r²SCAN+rVV10 gives C₁₂H₈Br₂N₄Ni (P1̄) a mean Bader charge (Ni) of 1.06 e, a mean Bader charge (C) of 0.36 e, a mean Bader charge (N) of -1.29 e, a mean Bader charge (H) of 0.12 e and a mean Bader charge (Br) of -0.57 e.
r2SCAN gives Y3ScPt12 (P4/mmm) a mean Bader charge (Y) of 1.80 e, a mean Bader charge (Sc) of 1.73 e and a mean Bader charge (Pt) of -0.59 e.
r2SCAN predicts that BiIn₂La₈ (C2/m) has a mean Bader charge (La) of 0.60 e, a mean Bader charge (In) of -1.57 e and a mean Bader charge (Bi) of -1.62 e.
r²SCAN+rVV10 gives Ag₂ICl₆ (C2/c) a mean Bader charge (Ag) of 0.75 e, a mean Bader charge (I) of 1.16 e and a mean Bader charge (Cl) of -0.44 e.
r2SCAN predicts that Al₁₂Y₁₇ (I4̄3m) has a mean Bader charge (Y) of 1.02 e and a mean Bader charge (Al) of -1.38 e.
r2SCAN predicts that Pt₃V₁₂As (Pmmm) has a mean Bader charge (V) of 0.70 e, a mean Bader charge (Pt) of -2.29 e and a mean Bader charge (As) of -1.53 e.
r2SCAN gives SrI2-type CaCl₂ a mean Bader charge (Ca) of 1.63 e and a mean Bader charge (Cl) of -0.81 e.
r2SCAN gives Bi5O2S5 (C2/m) a mean Bader charge (Bi) of 1.44 e, a mean Bader charge (O) of -1.22 e and a mean Bader charge (S) of -0.95 e.
r2SCAN predicts that MgRh2Si2 (I4/mmm) has a mean Bader charge (Mg) of 1.66 e, a mean Bader charge (Rh) of -1.24 e and a mean Bader charge (Si) of 0.41 e.
r²SCAN+rVV10 predicts that Sr2YAlTe5 (Cmc21) has a mean Bader charge (Sr) of 1.50 e, a mean Bader charge (Y) of 1.86 e, a mean Bader charge (Al) of 1.97 e and a mean Bader charge (Te) of -1.37 e.
r2SCAN predicts that Zn₁₆Ni₇Sc₆ (Fm3̄m) has a mean Bader charge (Sc) of 1.48 e, a mean Bader charge (Ni) of -0.68 e and a mean Bader charge (Zn) of -0.26 e.
r²SCAN+rVV10 gives SnPbS₃ (Pnma) a mean Bader charge (Pb) of 1.08 e, a mean Bader charge (Sn) of 1.69 e and a mean Bader charge (S) of -0.92 e.